Calculated properties

CrCoIrPdPtZn3 [P4mm]; r²SCAN; volume: 14 Å³/atom
CuMoO4 [Cmcm]; HSE06; calculated least direct gap: 3.71 eV
Cs4Cu3AuTe14Se2 [P1]; r2SCAN+rVV10; shear modulus: 11 GPa; Young's modulus: 27 GPa
Ni2InGaO5 [P-1]; r2SCAN+U; largest atomic moment: 1.71 μB; magnetisation: 0.06 T; lead of parallel spins over the best other order: -49 meV per magnetic atom
LiAlH4 [P21212]; r²SCAN; shear modulus: 28 GPa; Young's modulus: 69 GPa
La3Co2Pd18Si6 [Immm], double counting: fixed, bands: pbesol, kelvin: 600; PBEsol+DMFT at 600 K with a fixed double counting, paramagnetic; paramagnet's gap by DMFT: 0.0 eV; mass enhancement by DMFT: 2.00; electronic heat capacity coefficient γ by DMFT, per formula unit: 95.9 mJ/(mol K²); paramagnet's largest lasting local moment along one axis by DMFT: 1.09 μB; largest instantaneous local moment along one axis by DMFT: 1.64 μB
MnTcO4 [P2/c]; r²SCAN; energy of formation: -1.8 eV/atom
WIr3Si4 [P21/m]; PET-MAD, harmonic, on a structure that the potential relaxed and DFT didn't; lowest optical phonon at Γ (negative if imaginary) by a learned potential: 72 cm⁻¹; highest phonon at Γ without the LO shift by a learned potential: 452 cm⁻¹; lowest phonon among the waves that double the cell (negative if imaginary) by a learned potential: 26 cm⁻¹; most imaginary phonon (negative, or 0 if there is none) by a learned potential: 0 cm⁻¹; top of the phonon spectrum by a learned potential: 457 cm⁻¹; mean phonon frequency by a learned potential: 229 cm⁻¹